Computed values

compound	space group	theory	remark	result
FrCs3Br4	Cmmm	PET-MAD-S 1.6 (machine-learned potential)	-	shear modulus (Hill average) 4.62 GPa; Young's modulus (Hill average) 11.97 GPa; Poisson's ratio (Hill average) 0.296; longitudinal speed of sound in a polycrystal 2.018 km/s; transverse speed of sound in a polycrystal 1.087 km/s; elastic Debye temperature 98.08 K
InGa6As7	I-4m2	PET-MAD-S 1.6 (machine-learned potential)	-	shear modulus (Hill average) 37.79 GPa; Young's modulus (Hill average) 94.05 GPa; elastic constant C11 118.3 GPa; elastic constant C12 20.94 GPa; elastic constant C13 43.95 GPa; elastic constant C33 97.28 GPa
MgZn5Se4Te2	P31m	SevenNet-l3i5 (machine-learned potential)	-	shear modulus (Hill average) 17.96 GPa; Young's modulus (Hill average) 48.07 GPa; elastic constant C11 73.71 GPa; elastic constant C12 40.58 GPa; elastic constant C13 30.99 GPa; elastic constant C33 94.60 GPa
Ag2HgSiS2Se2	Fmm2	PBEsol	-	shear modulus (Hill average) 16.27 GPa; Young's modulus (Hill average) 44.83 GPa; Poisson's ratio (Hill average) 0.378; longitudinal speed of sound in a polycrystal 3.742 km/s; transverse speed of sound in a polycrystal 1.657 km/s; elastic Debye temperature 194.8 K
Sr2BaAl	P4mm	SevenNet-0 (machine-learned potential)	-	shear modulus (Hill average) 7.40 GPa; Young's modulus (Hill average) 19.37 GPa; elastic constant C11 25.41 GPa; elastic constant C12 11.17 GPa; elastic constant C13 13.33 GPa; elastic constant C33 24.66 GPa
CsRbAuCl	F-43m	PET-MAD-S 1.6+D3(BJ) (machine-learned potential)	-	shear modulus (Hill average) 9.13 GPa; Young's modulus (Hill average) 22.54 GPa; elastic constant C11 30.63 GPa; elastic constant C12 5.94 GPa; elastic constant C44 7.45 GPa; Poisson's ratio (Hill average) 0.235
HfCuGeSi	P4/nmm	SevenNet-l3i5 (machine-learned potential)	-	shear modulus (Hill average) 50.65 GPa; Young's modulus (Hill average) 134.0 GPa; elastic constant C11 186.8 GPa; elastic constant C12 97.35 GPa; elastic constant C13 103.5 GPa; elastic constant C33 157.2 GPa
Mo3Ni	Cmmm	EAM (force field)	doubtful: it relaxed to a cell whose proportions differ from the given one's by over 8%	shear modulus (Hill average) 91.28 GPa; Young's modulus (Hill average) 237.3 GPa; Poisson's ratio (Hill average) 0.300; longitudinal speed of sound in a polycrystal 5.745 km/s; transverse speed of sound in a polycrystal 3.071 km/s; elastic Debye temperature 415.4 K
Hf4AuN2S	P-6m2	PET-OMat-S (machine-learned potential)	-	shear modulus (Hill average) 85.75 GPa; Young's modulus (Hill average) 219.5 GPa; elastic constant C11 262.2 GPa; elastic constant C12 93.84 GPa; elastic constant C13 128.1 GPa; elastic constant C33 279.6 GPa
ZnCd4S2Se3	R3m	PET-MAD-S 1.6 (machine-learned potential)	-	shear modulus (Hill average) 16.92 GPa; Young's modulus (Hill average) 45.93 GPa; elastic constant C11 77.51 GPa; elastic constant C12 40.86 GPa; elastic constant C13 37.96 GPa; elastic constant C33 96.31 GPa
SrAlZn2Ga	Imm2	PET-OMAD-S (machine-learned potential)	-	shear modulus (Hill average) 35.60 GPa; Young's modulus (Hill average) 88.29 GPa; Poisson's ratio (Hill average) 0.240; longitudinal speed of sound in a polycrystal 4.429 km/s; transverse speed of sound in a polycrystal 2.590 km/s; elastic Debye temperature 316.5 K
MnNiGa	I4mm	r2SCAN	doubtful	shear modulus (Hill average) 47.23 GPa; Young's modulus (Hill average) 125.6 GPa; elastic constant C11 190.5 GPa; elastic constant C12 73.23 GPa; elastic constant C13 114.7 GPa; elastic constant C33 126.8 GPa
HfPdGa	P-6m2	PET-OMat-S (machine-learned potential)	-	shear modulus (Hill average) 45.11 GPa; Young's modulus (Hill average) 120.8 GPa; elastic constant C11 226.2 GPa; elastic constant C12 112.0 GPa; elastic constant C13 95.26 GPa; elastic constant C33 127.5 GPa
PdAl4Si	P4/mmm	PET-OMat-S (machine-learned potential)	-	shear modulus (Hill average) 26.98 GPa; Young's modulus (Hill average) 73.62 GPa; elastic constant C11 123.1 GPa; elastic constant C12 79.80 GPa; elastic constant C13 74.54 GPa; elastic constant C33 112.6 GPa
MoNb2Al9	Fmmm	PET-MAD-S 1.6 (machine-learned potential)	-	shear modulus (Hill average) 94.15 GPa; Young's modulus (Hill average) 225.5 GPa; Poisson's ratio (Hill average) 0.197; longitudinal speed of sound in a polycrystal 7.292 km/s; transverse speed of sound in a polycrystal 4.478 km/s; elastic Debye temperature 590.6 K
AgCu5	P4/mmm	PET-OMAD-S (machine-learned potential)	-	shear modulus (Hill average) 48.74 GPa; Young's modulus (Hill average) 131.4 GPa; elastic constant C11 217.6 GPa; elastic constant C12 93.70 GPa; elastic constant C13 130.4 GPa; elastic constant C33 160.7 GPa
RbYSeTe	R3m	SevenNet-0 (machine-learned potential)	-	shear modulus (Hill average) 13.92 GPa; Young's modulus (Hill average) 36.10 GPa; elastic constant C11 50.47 GPa; elastic constant C12 20.14 GPa; elastic constant C13 20.26 GPa; elastic constant C33 44.27 GPa
AlSiP	R3m	PET-OMAD-S (machine-learned potential)	-	shear modulus (Hill average) 44.19 GPa; Young's modulus (Hill average) 112.8 GPa; elastic constant C11 147.0 GPa; elastic constant C12 57.13 GPa; elastic constant C13 45.22 GPa; elastic constant C33 166.4 GPa
MgRuGa	Pmmm	SevenNet-l3i5 (machine-learned potential)	-	shear modulus (Hill average) 32.70 GPa; Young's modulus (Hill average) 87.89 GPa; Poisson's ratio (Hill average) 0.344; longitudinal speed of sound in a polycrystal 4.994 km/s; transverse speed of sound in a polycrystal 2.437 km/s; elastic Debye temperature 302.2 K
ScWO4	Cmmm	PET-OMat-S (machine-learned potential)	doubtful: it relaxed to a cell whose proportions differ from the given one's by over 8%	shear modulus (Hill average) 85.44 GPa; Young's modulus (Hill average) 223.0 GPa; Poisson's ratio (Hill average) 0.305; longitudinal speed of sound in a polycrystal 6.767 km/s; transverse speed of sound in a polycrystal 3.584 km/s; elastic Debye temperature 518.3 K
CaTi2Ga4	I4/mmm	PET-OMAD-S (machine-learned potential)	-	shear modulus (Hill average) 46.35 GPa; Young's modulus (Hill average) 116.6 GPa; elastic constant C11 149.6 GPa; elastic constant C12 57.21 GPa; elastic constant C13 56.98 GPa; elastic constant C33 96.39 GPa
LaZnGaAl2	Imm2	MACE-MPA-0 (machine-learned potential)	-	shear modulus (Hill average) 42.11 GPa; Young's modulus (Hill average) 106.0 GPa; Poisson's ratio (Hill average) 0.259; longitudinal speed of sound in a polycrystal 4.924 km/s; transverse speed of sound in a polycrystal 2.808 km/s; elastic Debye temperature 340.1 K
Y3Lu3WO12	R3	PBEsol	-	shear modulus (Hill average) 70.86 GPa; Young's modulus (Hill average) 184.8 GPa; highest zone-centre vibration of the computed cell 786.3 cm⁻¹; energy of mixing from Y6WO12 and Lu6WO12 in the R-3 structure 1.453 meV/atom; Poisson's ratio (Hill average) 0.304; longitudinal speed of sound in a polycrystal 5.650 km/s
Mg2Ge2P3Sb	C2	PET-OMat-S+D3(BJ) (machine-learned potential)	-	shear modulus (Hill average) 26.78 GPa; Young's modulus (Hill average) 70.00 GPa; Poisson's ratio (Hill average) 0.307; longitudinal speed of sound in a polycrystal 5.183 km/s; transverse speed of sound in a polycrystal 2.735 km/s; elastic Debye temperature 317.0 K
BaCuZnGa2	I-4m2	PET-MAD-S 1.6 (machine-learned potential)	-	shear modulus (Hill average) 24.84 GPa; Young's modulus (Hill average) 64.26 GPa; elastic constant C11 112.2 GPa; elastic constant C12 14.12 GPa; elastic constant C13 41.92 GPa; elastic constant C33 57.15 GPa
LuWN3	Pm	PET-MAD-S 1.6 (machine-learned potential)	-	shear modulus (Hill average) 55.13 GPa; Young's modulus (Hill average) 144.2 GPa; Poisson's ratio (Hill average) 0.308; longitudinal speed of sound in a polycrystal 4.668 km/s; transverse speed of sound in a polycrystal 2.460 km/s; elastic Debye temperature 334.9 K
Ca8N2Sb2TeSe	Amm2	MACE-MPA-0 (machine-learned potential)	-	shear modulus (Hill average) 32.66 GPa; Young's modulus (Hill average) 79.79 GPa; Poisson's ratio (Hill average) 0.221; longitudinal speed of sound in a polycrystal 4.966 km/s; transverse speed of sound in a polycrystal 2.970 km/s; elastic Debye temperature 332.1 K
Mg2Cd2Zn2Se3S3	P1	SevenNet-l3i5 (machine-learned potential)	-	shear modulus (Hill average) 16.67 GPa; Young's modulus (Hill average) 45.12 GPa; highest zone-centre vibration of the computed cell 327.1 cm⁻¹; energy of mixing from MgCdZnSe3 and MgCdZnS3 in the Cm structure 2.495 meV/atom; Poisson's ratio (Hill average) 0.353; longitudinal speed of sound in a polycrystal 4.235 km/s
Cd2SPo	I-42d	LDA	-	shear modulus (Hill average) 13.35 GPa; Young's modulus (Hill average) 37.21 GPa; elastic constant C11 68.76 GPa; elastic constant C12 52.42 GPa; elastic constant C13 53.42 GPa; elastic constant C33 67.39 GPa
rock-salt YAs	-	r2SCAN	-	shear modulus (Hill average) 57.18 GPa; Young's modulus (Hill average) 139.1 GPa; elastic constant C11 189.4 GPa; elastic constant C12 27.85 GPa; elastic constant C44 45.24 GPa; highest zone-centre vibration of the computed cell 196.4 cm⁻¹
SnSi6C	P-42m	BLYP	-	shear modulus (Hill average) 55.48 GPa; Young's modulus (Hill average) 134.3 GPa; elastic constant C11 138.3 GPa; elastic constant C12 50.44 GPa; elastic constant C13 46.84 GPa; elastic constant C33 131.5 GPa
V6RhSi	Pm-3	PET-OMAD-S (machine-learned potential)	-	shear modulus (Hill average) 94.16 GPa; Young's modulus (Hill average) 244.4 GPa; elastic constant C11 350.3 GPa; elastic constant C12 127.1 GPa; elastic constant C44 84.04 GPa; Poisson's ratio (Hill average) 0.298